Relaxed structures from a DFT study of a Si dangling bond (backed by three O) near the interface of SiO2 on Si(110)

They can include metastable forms and reference structures, such as a clean host or a free molecule. Learned potentials proposed many of the starting structures, and made any amorphous part.

A reaction's end (H8NO73Si152, net moment 1 μB), relaxed in r2SCAN:
234
Lattice="10.8886 0 0 0 11.5491 0 -0.1241 0.8352 31.0585" pbc="T T T"
Si 1.51 0.292 0.631
Si 1.513 4.065 0.561
Si 7.949 6.058 0.65
Si 7.927 2.136 0.653
Si 2.85 6.007 0.717
Si 1.433 7.87 0.669
Si 2.724 9.838 0.717
Si 6.625 0.187 0.844
Si 2.906 2.177 0.786
Si 8.06 9.901 0.83
Si 6.665 4.106 0.858
Si 6.673 8.011 0.859
Si 9.498 2.167 2.449
Si 0.016 4.084 2.446
Si 0.006 0.265 2.495
Si 9.509 6.012 2.454
Si -0.011 7.926 2.547
Si 9.535 9.875 2.633
Si 4.057 6.014 2.723
Si 3.986 9.855 2.704
Si 5.341 0.218 2.772
Si 4.053 2.179 2.798
Si 5.392 4.093 2.792
Si 5.373 7.965 2.781
Si 1.289 0.255 4.507
Si 8.175 2.168 4.46
Si 1.283 4.101 4.479
Si 8.18 6.017 4.463
Si 1.291 7.937 4.53
Si 6.814 0.243 4.582
Si 2.628 2.178 4.622
Si 6.833 4.097 4.602
Si 2.643 6.017 4.579
Si 6.823 7.946 4.602
Si 2.626 9.869 4.589
Si 8.174 9.871 4.567
Si 9.498 2.18 6.422
Si 10.847 4.106 6.43
Si 9.495 6.033 6.428
Si 5.422 0.259 6.485
Si 10.852 0.256 6.458
Si 4.057 2.191 6.493
Si 5.43 4.108 6.495
Si 4.058 6.031 6.469
Si 10.853 7.948 6.474
Si 5.423 7.954 6.498
Si 4.054 9.884 6.473
Si 9.506 9.881 6.496
Si 1.342 4.12 8.349
Si 1.349 0.269 8.373
Si 6.778 0.269 8.402
Si 2.7 2.195 8.408
Si 8.135 2.191 8.355
Si 6.782 4.119 8.408
Si 2.705 6.039 8.392
Si 8.132 6.044 8.359
Si 1.351 7.967 8.385
Si 6.777 7.971 8.42
Si 2.708 9.89 8.407
Si 8.134 9.892 8.407
Si 4.064 2.204 10.323
Si 9.514 2.201 10.268
Si -0.022 4.13 10.273
Si 5.424 4.126 10.328
Si 4.07 6.055 10.311
Si 9.512 6.06 10.271
Si -0.009 7.976 10.313
Si 5.427 7.978 10.349
Si 4.068 9.901 10.335
Si 9.522 9.9 10.306
Si -0.013 11.824 10.299
Si 5.423 11.825 10.324
Si 2.691 2.211 12.231
Si 8.153 2.206 12.193
Si 1.343 4.147 12.196
Si 6.801 4.14 12.232
Si 2.709 6.064 12.227
Si 8.156 6.066 12.199
Si 1.349 7.99 12.247
Si 8.169 9.907 12.23
Si 1.344 11.831 12.23
Si 6.802 11.825 12.227
Si 6.799 7.999 12.268
Si 2.709 9.911 12.265
Si 4.087 2.204 14.122
Si 9.537 2.212 14.092
Si -0.012 4.144 14.117
Si 5.427 4.134 14.147
Si 4.101 6.09 14.127
Si 9.516 6.08 14.114
Si 5.435 11.842 14.145
Si -0.007 7.995 14.184
Si 5.432 8.016 14.203
Si 4.055 9.927 14.214
Si 9.516 9.912 14.163
Si -0.007 11.835 14.163
Si 1.477 4.129 15.945
Si 8.224 2.221 16.024
Si 2.734 6.088 16.025
Si 8.089 6.077 15.983
Si 8.096 9.929 16.047
Si 2.786 2.186 16.065
Si 6.803 4.119 16.051
Si 1.322 7.991 16.146
Si 1.337 11.87 16.106
Si 6.798 11.877 16.058
Si 6.722 8.014 16.185
Si 2.686 9.922 16.168
Si 0.183 4.209 17.836
Si 9.516 5.96 17.799
Si 9.647 2.347 17.92
Si 9.433 9.977 17.947
Si 4.134 2.208 18.009
Si 5.474 4.133 18.003
Si 4.044 6.003 17.962
Si 10.701 7.981 17.994
Si -0.036 11.84 18.042
Si 5.465 11.818 17.997
Si 5.292 7.963 18.142
Si 3.998 9.997 18.153
O 8.615 2.778 19.148
O 8.619 5.54 19.139
H 3.236 2.218 19.206
O 1.001 4.355 19.285
O 3.118 5.953 19.332
O 8.533 10.079 19.346
O 6.425 11.72 19.349
O 6.386 4.157 19.397
O 0.86 11.632 19.422
O 6.091 7.696 19.596
O 3.137 10.3 19.554
Si 7.974 4.162 19.695
Si 1.904 5.347 20.191
Si 7.437 10.843 20.236
Si 0.289 7.935 20.276
Si 1.77 10.669 20.351
O 1.044 6.579 20.792
O 1.061 9.279 20.772
H 9.855 7.952 20.936
Si 6.099 8.208 21.113
O 6.677 9.722 21.137
O 8.291 4.145 21.267
O 8.116 11.877 21.294
O 2.48 4.508 21.448
O 4.616 8.262 21.792
O 1.962 11.456 21.754
O 6.947 7.225 22.116
O 4.95 4.009 22.339
O 3.126 2.096 22.38
Si 3.353 3.694 22.492
Si 8.745 4.627 22.711
Si 7.726 0.86 22.753
O 6.617 2.03 22.776
O 9.185 6.192 22.81
Si 2.1 0.979 22.941
O 9.987 3.752 23.243
Si 6.095 3.449 23.34
Si 8.082 7.286 23.279
O 0.73 1.704 23.435
Si 4.42 8.353 23.391
O 8.392 8.889 23.455
O 9.039 1.311 23.556
O 7.383 4.393 23.596
O 7.021 11.232 23.607
O 3.159 9.262 23.788
Si 10.232 2.319 23.953
O 2.937 4.052 24.034
O 4.127 6.868 23.992
O 5.774 8.992 24.059
Si 7.201 9.742 24.168
O 2.703 11.783 24.264
H 0.38 9.235 24.502
O 0.775 10.089 24.691
O 5.356 3.259 24.795
O 7.799 6.867 24.841
Si 2.378 10.277 24.777
H 6.21 0.922 25.301
Si 3.899 3.788 25.312
Si 3.578 6.67 25.508
O 10.119 2.547 25.566
O 1.973 6.916 25.595
O 7.574 9.976 25.744
O 10.261 7.152 25.903
O 9.037 4.885 26.134
O 3.998 5.212 26.076
Si 8.779 6.485 26.079
N 6.36 0.876 26.311
O 3.319 2.637 26.276
O 2.898 10.055 26.308
O 4.314 7.809 26.373
H 7.087 1.572 26.567
H 5.496 1.21 26.748
Si 9.473 3.453 26.741
Si 0.786 7.02 26.692
Si 6.743 10.73 26.88
Si 3.999 9.198 27.123
O 5.311 10.134 27.107
O 8.127 2.775 27.4
O 8.1 7.054 27.425
O 1.39 1.292 27.551
O 1.017 8.301 27.633
Si 2.661 2.269 27.705
O 0.853 5.748 27.657
O 10.469 3.578 28.003
O 7.524 10.932 28.241
O 2.187 3.631 28.434
O 9.89 12.03 28.361
O 9.699 9.426 28.485
O 3.784 1.468 28.566
Si 0.801 4.455 28.607
O 7.374 4.937 28.658
O 3.765 8.801 28.666
Si 0.577 12.111 28.747
O 5.94 2.792 28.815
Si 7.455 3.35 28.797
Si 7.388 6.539 28.785
O 5.868 7.106 28.843
Si 0.38 9.161 28.834
O 1.135 10.595 28.88
Si 8.981 10.808 28.922
Si 4.804 2.038 29.701
Si 4.727 7.93 29.664
O 8.305 2.904 30.096
O 8.268 6.961 30.081
O 0.726 1.321 30.161
O 0.579 4.839 30.15
O 0.5 8.478 30.282
O 5.532 0.87 30.534
O 3.767 6.917 30.471
O 8.864 10.867 30.512
O 5.507 8.962 30.623
H 3.534 10.685 30.624
O 3.975 3.013 30.671
H 5.606 4.979 30.76

A reaction's end (H8NO73Si152, net moment 1 μB), relaxed in r2SCAN:
234
Lattice="10.8886 0 0 0 11.5491 0 -0.1241 0.8352 31.0585" pbc="T T T"
Si 1.541 0.317 0.631
Si 1.516 4.071 0.551
Si 7.963 6.096 0.645
Si 1.44 7.889 0.624
Si 7.941 2.156 0.674
Si 2.849 6.018 0.71
Si 2.739 9.856 0.7
Si 2.932 2.204 0.795
Si 6.676 8.039 0.845
Si 8.067 9.933 0.789
Si 6.629 0.214 0.856
Si 6.69 4.135 0.86
Si 0.025 4.108 2.443
Si 9.524 6.04 2.45
Si 0.023 0.287 2.491
Si 9.513 2.188 2.465
Si 0.006 7.953 2.523
Si 9.544 9.898 2.605
Si 4.063 6.043 2.719
Si 3.993 9.878 2.697
Si 5.347 0.244 2.78
Si 4.073 2.212 2.809
Si 5.409 4.129 2.789
Si 5.384 7.994 2.774
Si 1.298 0.275 4.508
Si 8.185 2.189 4.466
Si 1.29 4.124 4.478
Si 8.196 6.042 4.459
Si 1.297 7.961 4.519
Si 8.19 9.892 4.549
Si 6.823 0.261 4.585
Si 2.638 2.203 4.622
Si 6.843 4.122 4.603
Si 2.653 6.042 4.574
Si 6.832 7.967 4.597
Si 2.638 9.891 4.583
Si 9.502 2.191 6.428
Si 10.851 4.122 6.428
Si 9.5 6.048 6.429
Si 5.426 0.269 6.483
Si 10.858 0.27 6.456
Si 4.061 2.198 6.496
Si 5.435 4.119 6.492
Si 4.061 6.04 6.469
Si 5.429 7.966 6.491
Si 10.859 7.965 6.465
Si 4.058 9.892 6.472
Si 9.51 9.892 6.487
Si 1.347 0.268 8.378
Si 6.775 0.268 8.406
Si 2.704 2.197 8.409
Si 8.136 2.193 8.358
Si 1.339 4.12 8.355
Si 6.779 4.119 8.414
Si 2.707 6.042 8.391
Si 8.133 6.048 8.358
Si 1.348 7.966 8.384
Si 6.772 7.969 8.421
Si 2.708 9.892 8.406
Si 8.135 9.892 8.398
Si 4.057 2.194 10.332
Si 9.506 2.191 10.277
Si -0.028 4.123 10.277
Si 5.419 4.119 10.334
Si 4.061 6.045 10.317
Si 9.503 6.049 10.276
Si -0.015 7.968 10.312
Si 4.057 9.892 10.343
Si 9.511 9.889 10.307
Si -0.02 11.816 10.303
Si 5.416 11.817 10.326
Si 5.42 7.971 10.352
Si 2.68 2.193 12.238
Si 8.143 2.189 12.2
Si 1.33 4.127 12.205
Si 6.789 4.12 12.244
Si 2.699 6.048 12.23
Si 8.146 6.05 12.204
Si 8.16 9.891 12.232
Si 1.33 11.811 12.241
Si 6.789 11.806 12.233
Si 1.336 7.971 12.255
Si 6.786 7.98 12.278
Si 2.698 9.895 12.273
Si 4.069 2.177 14.132
Si 9.519 2.187 14.103
Si -0.028 4.118 14.125
Si 4.086 6.063 14.132
Si 9.5 6.056 14.121
Si 5.418 11.816 14.147
Si 5.412 4.107 14.159
Si -0.02 7.971 14.191
Si 5.418 7.991 14.214
Si 4.037 9.899 14.226
Si 9.501 9.886 14.167
Si -0.021 11.812 14.173
Si 8.204 2.193 16.032
Si 1.459 4.1 15.953
Si 8.07 6.05 15.983
Si 2.718 6.058 16.024
Si 8.082 9.902 16.048
Si 2.771 2.159 16.075
Si 6.781 4.091 16.07
Si 1.321 11.843 16.121
Si 6.78 11.847 16.058
Si 1.306 7.961 16.155
Si 6.706 7.987 16.199
Si 2.67 9.894 16.181
Si 0.164 4.185 17.845
Si 9.5 5.938 17.798
Si 9.627 2.321 17.932
Si 9.422 9.949 17.949
Si 4.12 2.18 18.022
Si 5.454 4.111 18.032
Si 4.026 5.986 17.965
Si 10.689 7.954 18.004
Si 5.451 11.791 18
Si -0.052 11.814 18.061
Si 5.281 7.937 18.166
Si 3.983 9.972 18.172
O 8.58 2.766 19.131
O 8.579 5.525 19.111
H 3.211 2.179 19.208
O 0.99 4.329 19.282
O 3.065 5.97 19.3
O 8.515 10.045 19.329
O 6.431 11.698 19.321
O 6.369 4.141 19.416
O 0.85 11.603 19.428
O 6.066 7.655 19.609
O 3.122 10.285 19.559
Si 7.96 4.15 19.712
Si 1.889 5.327 20.194
Si 7.436 10.829 20.237
Si 0.27 7.91 20.296
Si 1.76 10.65 20.377
O 1.011 6.545 20.795
O 1.054 9.251 20.769
H 9.828 7.939 20.931
Si 6.093 8.187 21.131
O 6.659 9.701 21.098
O 8.344 4.149 21.256
O 8.127 11.87 21.255
O 2.514 4.493 21.413
O 4.613 8.252 21.804
O 1.95 11.434 21.771
O 6.958 7.209 22.112
O 3.138 2.077 22.311
O 4.974 3.973 22.311
Si 3.382 3.669 22.466
Si 7.758 0.839 22.745
O 6.672 2.033 22.704
Si 8.756 4.617 22.726
O 9.192 6.184 22.818
Si 2.131 0.98 22.945
Si 6.117 3.412 23.334
O 9.988 3.73 23.253
Si 8.083 7.273 23.296
Si 4.433 8.353 23.412
O 9.137 1.241 23.455
O 0.784 1.72 23.456
O 8.4 8.867 23.468
O 7.038 11.182 23.515
O 7.373 4.405 23.565
O 3.178 9.274 23.808
Si 10.251 2.289 23.954
O 2.931 4.024 23.993
O 4.106 6.865 23.987
O 5.795 8.97 24.061
Si 7.221 9.747 24.192
O 2.794 11.809 24.248
H 0.435 9.33 24.7
O 5.336 3.259 24.76
O 7.79 6.838 24.849
O 0.869 10.177 24.814
Si 2.479 10.322 24.826
H 7.516 1.999 25.231
Si 3.888 3.774 25.281
H 5.527 0.834 25.461
Si 3.556 6.657 25.501
O 10.143 2.518 25.564
O 1.951 6.913 25.589
O 7.577 10.001 25.744
O 10.253 7.138 25.912
O 9.039 4.86 26.123
O 3.964 5.193 26.052
Si 8.777 6.457 26.079
N 6.188 0.779 26.22
O 3.302 2.644 26.259
O 3.087 10.12 26.325
O 4.296 7.763 26.387
Si 9.477 3.423 26.732
Si 0.78 7.048 26.696
H 6.074 1.562 26.843
Si 6.707 10.842 26.835
Si 4.102 9.165 27.154
O 5.514 9.877 27.286
O 8.11 7.031 27.433
O 8.18 2.784 27.474
O 1.424 1.321 27.566
O 0.996 8.373 27.586
Si 2.691 2.302 27.704
O 0.876 5.829 27.729
O 10.527 3.603 27.958
O 7.549 11.1 28.181
O 2.225 3.675 28.434
O 9.933 12.103 28.379
O 9.694 9.501 28.472
O 3.782 1.521 28.614
Si 0.827 4.48 28.594
O 3.731 8.741 28.681
Si 7.508 3.353 28.829
O 7.438 4.947 28.762
Si 7.414 6.547 28.801
Si 0.37 9.214 28.804
Si 0.61 12.15 28.755
O 5.977 2.841 28.883
O 5.884 7.079 28.885
O 1.154 10.63 28.908
Si 8.967 10.898 28.87
Si 4.824 2.078 29.714
Si 4.73 7.915 29.665
O 8.346 2.9 30.15
O 8.291 7.021 30.093
O 0.765 1.361 30.177
O 0.585 4.822 30.157
O 0.499 8.504 30.252
O 3.796 6.893 30.505
O 8.847 10.92 30.478
O 5.521 0.902 30.574
O 5.488 8.961 30.638
H 3.563 10.71 30.622
O 4.011 3.058 30.71
H 5.615 5.002 30.782

A reaction's end (H8NO73Si152, net moment 1 μB), relaxed in r2SCAN:
234
Lattice="10.8886 0 0 0 11.5491 0 -0.1241 0.8352 31.0585" pbc="T T T"
Si 1.51 0.292 0.631
Si 1.513 4.065 0.56
Si 7.949 6.058 0.65
Si 7.927 2.136 0.653
Si 2.85 6.007 0.717
Si 1.433 7.87 0.669
Si 2.723 9.839 0.716
Si 6.624 0.187 0.844
Si 2.906 2.177 0.786
Si 8.06 9.9 0.829
Si 6.665 4.106 0.858
Si 6.672 8.011 0.859
Si 9.497 2.167 2.449
Si 0.015 4.084 2.446
Si 0.005 0.265 2.495
Si 9.509 6.012 2.453
Si -0.011 7.926 2.547
Si 9.535 9.876 2.633
Si 4.057 6.014 2.722
Si 3.985 9.855 2.704
Si 5.341 0.218 2.771
Si 4.053 2.179 2.798
Si 5.392 4.093 2.791
Si 5.373 7.965 2.78
Si 1.289 0.255 4.507
Si 8.175 2.168 4.46
Si 1.283 4.101 4.479
Si 8.18 6.018 4.463
Si 1.291 7.938 4.53
Si 6.814 0.243 4.582
Si 2.628 2.178 4.622
Si 6.833 4.098 4.602
Si 2.643 6.017 4.578
Si 6.823 7.946 4.602
Si 2.626 9.869 4.589
Si 8.174 9.872 4.567
Si 9.498 2.18 6.422
Si 10.847 4.106 6.429
Si 9.495 6.034 6.427
Si 5.421 0.259 6.484
Si 10.852 0.256 6.458
Si 4.057 2.191 6.493
Si 5.431 4.108 6.495
Si 4.058 6.031 6.469
Si 10.853 7.949 6.473
Si 5.423 7.954 6.498
Si 4.054 9.885 6.473
Si 9.506 9.881 6.496
Si 1.342 4.12 8.349
Si 1.349 0.269 8.373
Si 6.778 0.27 8.402
Si 2.701 2.195 8.407
Si 8.135 2.191 8.355
Si 6.782 4.119 8.408
Si 2.705 6.039 8.392
Si 8.132 6.045 8.359
Si 1.351 7.967 8.385
Si 6.777 7.971 8.419
Si 2.708 9.891 8.407
Si 8.134 9.892 8.406
Si 4.064 2.204 10.323
Si 9.514 2.201 10.267
Si -0.022 4.13 10.273
Si 5.424 4.126 10.328
Si 4.07 6.055 10.311
Si 9.512 6.06 10.271
Si -0.008 7.976 10.313
Si 5.427 7.978 10.349
Si 4.068 9.901 10.335
Si 9.522 9.901 10.305
Si -0.013 11.825 10.299
Si 5.423 11.825 10.324
Si 2.692 2.211 12.231
Si 8.153 2.206 12.193
Si 1.343 4.147 12.196
Si 6.801 4.14 12.231
Si 2.709 6.064 12.227
Si 8.156 6.066 12.199
Si 1.349 7.99 12.247
Si 8.17 9.908 12.23
Si 1.344 11.831 12.23
Si 6.803 11.826 12.227
Si 6.799 7.999 12.267
Si 2.709 9.911 12.265
Si 4.087 2.204 14.122
Si 9.537 2.212 14.092
Si -0.012 4.144 14.117
Si 5.428 4.134 14.147
Si 4.101 6.09 14.127
Si 9.516 6.08 14.114
Si 5.435 11.842 14.144
Si -0.006 7.995 14.184
Si 5.432 8.016 14.203
Si 4.055 9.927 14.214
Si 9.516 9.912 14.163
Si -0.007 11.836 14.162
Si 1.477 4.129 15.944
Si 8.225 2.221 16.024
Si 2.734 6.088 16.024
Si 8.089 6.077 15.982
Si 8.096 9.929 16.047
Si 2.786 2.186 16.064
Si 6.803 4.119 16.051
Si 1.322 7.991 16.146
Si 1.338 11.871 16.106
Si 6.798 11.877 16.057
Si 6.723 8.014 16.185
Si 2.686 9.922 16.167
Si 0.183 4.21 17.836
Si 9.517 5.96 17.799
Si 9.647 2.347 17.919
Si 9.434 9.977 17.947
Si 4.134 2.208 18.009
Si 5.474 4.133 18.003
Si 4.044 6.003 17.962
Si 10.701 7.981 17.994
Si -0.036 11.84 18.042
Si 5.466 11.818 17.997
Si 5.293 7.963 18.142
Si 3.999 9.997 18.152
O 8.615 2.778 19.148
O 8.62 5.54 19.139
H 3.237 2.218 19.206
O 1.001 4.355 19.285
O 3.118 5.954 19.332
O 8.533 10.08 19.346
O 6.425 11.72 19.349
O 6.387 4.158 19.397
O 0.861 11.632 19.421
O 6.092 7.697 19.596
O 3.138 10.3 19.553
Si 7.974 4.162 19.695
Si 1.904 5.347 20.191
Si 7.438 10.843 20.236
Si 0.29 7.935 20.275
Si 1.771 10.669 20.351
O 1.044 6.579 20.792
O 1.062 9.279 20.772
H 9.856 7.953 20.936
Si 6.099 8.208 21.112
O 6.677 9.722 21.137
O 8.291 4.144 21.267
O 8.116 11.877 21.294
O 2.481 4.508 21.447
O 4.617 8.261 21.792
O 1.962 11.456 21.754
O 6.948 7.225 22.115
O 4.95 4.008 22.339
O 3.126 2.096 22.379
Si 3.354 3.694 22.492
Si 8.745 4.627 22.711
Si 7.727 0.86 22.753
O 6.617 2.03 22.778
O 9.186 6.191 22.81
Si 2.1 0.979 22.94
O 9.988 3.752 23.242
Si 6.096 3.449 23.34
Si 8.084 7.286 23.278
O 0.731 1.704 23.435
Si 4.421 8.353 23.39
O 8.393 8.889 23.455
O 9.04 1.31 23.556
O 7.383 4.393 23.596
O 7.022 11.231 23.607
O 3.161 9.262 23.788
Si 10.232 2.318 23.953
O 2.938 4.052 24.033
O 4.127 6.868 23.992
O 5.775 8.991 24.058
Si 7.201 9.741 24.168
O 2.704 11.783 24.263
H 0.38 9.234 24.507
O 0.776 10.089 24.688
O 5.356 3.259 24.795
O 7.799 6.867 24.84
Si 2.378 10.277 24.776
H 6.214 0.92 25.299
Si 3.898 3.788 25.312
Si 3.578 6.67 25.508
O 10.119 2.547 25.566
O 1.973 6.916 25.595
O 7.574 9.975 25.744
O 10.261 7.152 25.903
O 9.037 4.885 26.133
O 3.997 5.212 26.076
Si 8.779 6.485 26.079
N 6.361 0.876 26.31
O 3.319 2.637 26.276
O 2.898 10.054 26.307
O 4.314 7.809 26.373
H 7.088 1.572 26.566
H 5.497 1.21 26.745
Si 9.473 3.452 26.74
Si 0.786 7.019 26.691
Si 6.743 10.729 26.88
Si 3.999 9.198 27.122
O 5.31 10.134 27.105
O 8.126 2.775 27.399
O 8.1 7.054 27.425
O 1.39 1.292 27.551
O 1.017 8.301 27.633
Si 2.661 2.269 27.705
O 0.854 5.747 27.656
O 10.469 3.578 28.003
O 7.523 10.931 28.241
O 2.187 3.631 28.434
O 9.89 12.03 28.36
O 9.699 9.425 28.485
O 3.783 1.468 28.566
Si 0.801 4.455 28.607
O 7.374 4.937 28.658
O 3.765 8.802 28.666
Si 0.577 12.111 28.746
O 5.94 2.791 28.815
Si 7.455 3.35 28.796
Si 7.387 6.539 28.784
O 5.868 7.106 28.843
Si 0.38 9.16 28.834
O 1.135 10.595 28.879
Si 8.981 10.807 28.922
Si 4.804 2.038 29.7
Si 4.727 7.93 29.664
O 8.305 2.904 30.096
O 0.578 4.84 30.149
O 8.267 6.961 30.08
O 0.726 1.32 30.16
O 0.5 8.477 30.282
O 5.532 0.869 30.534
O 3.767 6.917 30.471
O 8.863 10.866 30.511
O 5.507 8.963 30.623
H 3.533 10.686 30.624
O 3.975 3.013 30.67
H 5.606 4.979 30.76

A reaction's end (H8NO73Si152, net moment 1 μB), relaxed in r2SCAN:
234
Lattice="10.8886 0 0 0 11.5491 0 -0.1241 0.8352 31.0585" pbc="T T T"
Si 1.528 0.317 0.626
Si 7.944 2.162 0.649
Si 1.526 4.084 0.55
Si 7.965 6.1 0.646
Si 1.451 7.894 0.643
Si 2.866 6.029 0.705
Si 2.741 9.864 0.702
Si 6.639 0.216 0.834
Si 2.924 2.201 0.788
Si 8.076 9.931 0.79
Si 6.691 4.139 0.851
Si 6.681 8.044 0.853
Si 9.514 2.196 2.448
Si 0.031 4.114 2.44
Si 9.528 6.044 2.45
Si 0.022 0.292 2.492
Si 0.008 7.959 2.531
Si 9.547 9.904 2.609
Si 4.075 6.043 2.715
Si 3.999 9.885 2.696
Si 5.357 0.248 2.764
Si 4.072 2.21 2.801
Si 5.414 4.126 2.784
Si 5.387 7.998 2.778
Si 1.3 0.28 4.506
Si 8.19 2.193 4.456
Si 1.294 4.126 4.476
Si 8.198 6.044 4.458
Si 1.303 7.965 4.521
Si 6.826 0.267 4.577
Si 2.643 2.205 4.62
Si 6.846 4.123 4.599
Si 2.658 6.044 4.568
Si 6.836 7.97 4.598
Si 2.642 9.897 4.581
Si 8.191 9.897 4.551
Si 9.505 2.194 6.422
Si 10.855 4.124 6.425
Si 9.504 6.05 6.428
Si 5.43 0.274 6.477
Si 10.861 0.274 6.454
Si 4.064 2.201 6.494
Si 5.439 4.122 6.489
Si 4.064 6.042 6.465
Si -0.027 7.968 6.465
Si 5.431 7.969 6.491
Si 4.061 9.896 6.47
Si 9.513 9.896 6.487
Si 1.35 0.271 8.376
Si 6.777 0.271 8.402
Si 2.706 2.199 8.408
Si 8.139 2.196 8.354
Si 1.342 4.122 8.354
Si 6.781 4.122 8.411
Si 2.71 6.044 8.388
Si 8.136 6.05 8.358
Si 1.351 7.969 8.384
Si 6.775 7.972 8.421
Si 2.712 9.895 8.404
Si 8.137 9.895 8.398
Si 4.059 2.197 10.331
Si 9.507 2.193 10.274
Si -0.025 4.125 10.276
Si 5.421 4.122 10.331
Si 4.063 6.047 10.316
Si 9.505 6.052 10.276
Si -0.013 7.971 10.312
Si 4.06 9.894 10.342
Si 9.513 9.892 10.307
Si -0.019 11.818 10.3
Si 5.419 11.819 10.324
Si 5.423 7.973 10.351
Si 2.681 2.195 12.237
Si 8.145 2.191 12.198
Si 1.331 4.129 12.205
Si 6.791 4.123 12.241
Si 2.699 6.05 12.229
Si 8.149 6.052 12.205
Si 8.161 9.893 12.234
Si 1.331 11.812 12.238
Si 6.791 11.807 12.232
Si 1.336 7.974 12.255
Si 6.788 7.981 12.278
Si 2.699 9.896 12.272
Si 4.071 2.179 14.129
Si 9.519 2.188 14.102
Si -0.027 4.119 14.126
Si 4.086 6.065 14.132
Si 9.501 6.057 14.124
Si 5.42 11.817 14.146
Si 5.413 4.109 14.154
Si -0.019 7.973 14.192
Si 5.419 7.992 14.213
Si 4.039 9.9 14.224
Si 9.5 9.888 14.171
Si -0.021 11.812 14.169
Si 8.203 2.194 16.03
Si 1.461 4.1 15.954
Si 8.068 6.049 15.987
Si 2.717 6.06 16.025
Si 2.776 2.16 16.074
Si 6.78 4.091 16.064
Si 8.078 9.902 16.053
Si 1.328 11.846 16.111
Si 6.778 11.848 16.06
Si 1.306 7.963 16.156
Si 6.704 7.987 16.199
Si 2.674 9.895 16.181
Si 0.166 4.186 17.847
Si 9.499 5.936 17.803
Si 9.628 2.323 17.928
Si 9.427 9.957 17.947
Si 4.121 2.176 18.023
Si 5.452 4.109 18.025
Si 4.023 5.983 17.967
Si 10.684 7.955 18
Si -0.046 11.819 18.044
Si 5.457 11.789 18.009
Si 5.28 7.933 18.168
Si 3.985 9.97 18.176
O 8.586 2.763 19.135
O 8.59 5.519 19.124
H 3.211 2.182 19.209
O 0.988 4.328 19.286
O 3.068 5.959 19.307
O 8.552 10.079 19.345
O 6.446 11.697 19.324
O 6.369 4.138 19.405
O 0.85 11.606 19.413
O 6.073 7.648 19.605
O 3.116 10.28 19.559
Si 7.957 4.144 19.712
Si 1.884 5.329 20.198
Si 7.452 10.838 20.249
Si 0.26 7.912 20.291
Si 1.75 10.651 20.368
O 1.007 6.55 20.79
O 1.04 9.255 20.762
H 9.819 7.934 20.928
Si 6.109 8.179 21.128
O 6.691 9.685 21.091
O 8.307 4.133 21.265
O 8.117 11.886 21.284
O 2.497 4.505 21.432
O 4.63 8.245 21.804
O 1.924 11.44 21.76
H 4.744 11.451 21.82
O 6.97 7.194 22.105
O 3.085 2.088 22.338
O 4.952 3.964 22.323
Si 3.355 3.675 22.487
Si 8.741 4.599 22.729
Si 7.715 0.819 22.778
O 6.62 2.003 22.765
O 9.188 6.161 22.82
Si 2.088 0.97 22.949
O 9.977 3.714 23.245
Si 6.089 3.406 23.348
Si 8.088 7.262 23.295
Si 4.446 8.342 23.413
O 0.722 1.681 23.453
O 8.412 8.85 23.475
O 7.024 11.136 23.519
O 9.039 1.269 23.562
O 7.371 4.366 23.588
O 3.195 9.272 23.794
Si 10.215 2.284 23.973
O 2.927 4.037 24.017
O 4.108 6.856 23.992
O 5.813 8.925 24.073
Si 7.23 9.717 24.219
O 2.733 11.79 24.251
H 0.385 9.268 24.663
O 0.818 10.123 24.7
O 5.336 3.265 24.789
O 7.794 6.826 24.848
Si 2.423 10.288 24.793
Si 3.883 3.779 25.307
Si 3.56 6.66 25.508
O 10.117 2.536 25.58
O 1.953 6.91 25.586
H 5.485 1.011 25.69
O 7.598 9.968 25.766
O 10.26 7.175 25.907
O 9.073 4.891 26.14
O 3.967 5.2 26.074
Si 8.789 6.485 26.083
N 6.283 0.844 26.277
O 3.276 2.645 26.265
O 2.955 10.07 26.314
H 6.832 1.671 26.437
O 4.289 7.777 26.392
Si 0.784 7.043 26.694
Si 9.481 3.451 26.751
Si 6.719 10.876 26.815
Si 4.06 9.198 27.12
O 5.41 10.02 27.124
O 8.143 2.815 27.433
O 8.12 7.061 27.432
O 1.4 1.317 27.571
O 1.027 8.338 27.618
Si 2.674 2.292 27.712
O 0.85 5.794 27.693
O 10.5 3.587 28.001
O 7.537 10.983 28.201
O 2.207 3.663 28.446
O 9.911 12.06 28.367
O 9.715 9.455 28.479
O 3.761 1.511 28.62
Si 0.816 4.476 28.602
O 7.444 4.971 28.74
O 3.768 8.802 28.669
Si 7.478 3.375 28.81
Si 7.42 6.571 28.796
Si 0.39 9.193 28.82
Si 0.587 12.134 28.755
O 5.945 2.897 28.891
O 5.894 7.113 28.875
O 1.153 10.621 28.913
Si 8.966 10.839 28.873
Si 4.82 2.077 29.698
Si 4.739 7.949 29.655
O 8.332 2.909 30.116
O 8.294 7.031 30.095
O 0.729 1.346 30.179
O 0.586 4.85 30.158
O 0.517 8.494 30.272
O 5.541 0.906 30.546
O 3.789 6.928 30.48
O 8.867 10.882 30.483
O 5.497 8.978 30.644
H 3.564 10.718 30.623
O 4.008 3.042 30.713
H 5.611 5.018 30.777
